Calculated properties

## amorphous InZnO_x (In/Zn = 1/1), O atom (bonded to 2 In and 2 Zn at 2.01 to 2.23 Å), defect-free, quenched sample 2
r²SCAN with semicore states results
remark: such values missed their lab check; a learned potential made the glass
¹⁷O quadrupolar coupling constant C_Q: -3.24 MHz

## bare W(110), ordered monolayer of the thiol C11H24S (R-SH → RS* + ½ H2, R = undecyl), 4.72 molecules per nm², 1 per cell
rev-vdW-DF2 results
remark: this kind of calculation missed its lab check; such tilts were far too large
chain tilt θ_t away from the perpendicular to the surface: 35 °

## a proton bound to O at the 180° domain wall on (11-20) in R3c LiTaO3, the Y wall, charge +1, defect at (0.25, 0.625, 0.875) of the non-polar parent's rhombohedral cell, one defect per 81 Å² of wall
HSE06 on r²SCAN+rVV10 geometries results
remark: not checked against measurements; a deeper place may be missing; uncorrected for its images' field, which can attract the wall
E_b to the domain wall (positive if attractive): 0.088 eV

## bare (111)-oriented iridium surface, surface Ir atom (bonded to H and 9 Ir; level with the adsorbate-free surface's top heavy atom; one of 3 alike) beside the adsorbed product of the step Ru(EtCp)2 → C14H17Ru* + H* (Ru(EtCp)2 dissociates at a C-H bond of an ethyl's CH3), coverage 0.98 per nm²
r²SCAN+rVV10 results
remark: the product may have lower forms
interatomic distance between bonded Ir and H atoms: 1.90 Å
minimum Ir–Ir bond length: 2.67 Å
Ir-Ir bond length (max): 2.78 Å

## amorphous GaZnO_x (Ga/Zn = 1/2), O atom (bonded to 1 Ga and 2 Zn; 3.72 Å from the defect) at interstitial H (charge +1; as a hydroxyl; nearest metals Zn at 2.3 Å, Zn at 2.4 Å, Ga at 2.5 Å, Zn at 2.5 Å and Zn at 2.6 Å)
LAK on r²SCAN geometries results
remark: such values missed their lab check; a learned potential made the glass
¹⁷O quadrupolar coupling constant C_Q: 4.28 MHz

## gas-phase dissociation Ir(EtCp)(C2H4)2⁺ → Ir(EtCp)(C2H4)⁺ + C2H4
ωB97M-V//ωB97X-D3(BJ) results
remark: not checked against measurements
energy of dissociation at 0 K: 1.90 eV

## TiN(100) (clean surface), surface Ti atom (bonded to 5 N, and to Cl of the adsorbate; level with the adsorbate-free surface's top heavy atom; one of 4 alike) beside intact adsorbed TiCl4, coverage 0.86 per nm²
RPBE ΔSCF on r²SCAN+rVV10 geometries results
remark: its lab check passed, but had no case like this; its calibration, in a metal, may not carry over
Ti 2p3/2 binding energy (referenced to the Fermi level, calibrated to one measured line): 454.88 eV

## a-Al2O3 with F coverage of 7.2 nm⁻², surface Al atom (bonded to F and 3 O, and to Cl of the adsorbate; 3.5 Å below the adsorbate-free surface's top heavy atom) beside intact adsorbed TaCl5, coverage 0.90 per nm²
PBEsol ΔSCF on r²SCAN+rVV10 geometries results
remark: its lab check passed, but had no case like this; one small patch, and a learned potential made the glass; the surface is metastable, as it has a lower form; its calibration, in a metal, may not carry over; a bond of the surface opens
Al 2p3/2 core-electron binding energy (CEBE) from the adsorbate-free substrate's vacuum level on a scale anchored to one measured line: 81.11 eV

## decomposition AlBrI2* → AlBrI* + I* over Al-terminated γ-TiAl(110)
r²SCAN+rVV10//rev-vdW-DF2 results
remark: the same calculation in rev-vdW-DF2 missed its lab check; the saddle is mainly another motion than the bond's breaking; the slab's lower magnetic state isn't used
E_TS − E_IS, with the adsorbed reactant as initial state: 0.04 eV
E_TS − E(gas-phase reactant): -2.33 eV

## amorphous mixed oxide of indium, gallium and zinc in the atomic proportions 1:1:2, O atom (bonded to 1 In, 1 Ga and 2 Zn; 3.54 Å from the defect) at an O vacancy holding one H (charge +1; as H on metal; the missing O was bonded to 2 In and 2 Zn; nearest metals Zn at 1.9 Å, In at 2.1 Å, In at 2.5 Å, Zn at 3.0 Å and Ga at 3.4 Å)
HSE06 on r²SCAN geometries results
remark: such values missed their lab check; a learned potential made the glass; the sign means little, as η is near 1
¹⁷O quadrupolar coupling constant C_Q: -3.59 MHz

## P42/nmc-phase Hf0.5Zr0.5O2 with 6.25% Al and 6.25% Gd cation substitution, compensated by vacancies on 3.12% of the O sites, stress-free, one quasi-random Hf14Zr14Al2Gd2O62 cell
HSE06 hybrid DFT results
remark: the same calculation in r2SCAN+rVV10 missed its lab check; the tetragonal cell is distorted, and is tetragonal only on average
one third of the trace of the static dielectric tensor at fixed strain: 26.9
lowest principal clamped static permittivity ε^S: 23.3
intermediate principal low-frequency dielectric constant at constant strain, ionic plus electronic: 26.8
highest principal static k value at fixed strain: 30.8

## hexagonal GaN, aluminum–vacancy complex (Al_Ga–V_Ga), charge -1, spin 1, about C1 symmetry
HSE06 hybrid DFT results
net spin magnetization summed over all Al sites: 0.00 electrons
net spin magnetization summed over all Ga sites: -0.03 electrons
net spin magnetization summed over all N sites: 2.03 electrons

## freestanding Hf0.5Zr0.5O2 membrane with (112) faces and 8 cation layers, derived from the tetragonal P42/nmc polymorph, indexed on a 3.6 × 3.6 × 5.2 Å cell, Hf and Zr in alternate planes, with 1 HF taken up on each face per 37 Å² cell
HSE06 on r²SCAN+rVV10 geometries results
remark: this method missed its lab check; it may have no barrier to the lower form; sensitive to the arrangement of H; only metastable; the k-mesh can miss a band edge
ionization energy (IE) from the bulk VBM to the higher of the two faces' vacuum levels: 9.53 eV
ionization energy (IE) from the bulk VBM to the lower of the two faces' vacuum levels: 9.42 eV

## surface reaction CH2N(ads) → HCN(ads) + H(ads) on C49-TiSi2(021) with Si termination (lattice parameters a < c < b)
r²SCAN+rVV10//rev-vdW-DF2 results
remark: not checked against measurements
reaction energy at infinite separation of the adsorbed species: 0.20 eV

## MgO (magnesium oxide) [Fm-3m], carbon replacing oxygen, in its lowest form at each charge
r2SCAN meta-GGA results
remark: not checked against measurements
E(-/2-) - E_VBM: 4.22 eV
pressure coefficient of ε(-1/-2) − E_V: 37 meV/GPa
pressure coefficient of the depth of the (-1/-2) charge transition level below the conduction band edge: 24 meV/GPa

## reaction acac* → CH3CCHC(CH3)O* + O* on Al-terminated RuAl(100), acac: acetylacetonate
optB88-vdW//rev-vdW-DF2 results
remark: the same calculation in rev-vdW-DF2 missed its lab check
E_TS − E_IS, with the adsorbed reactant as initial state: 0.58 eV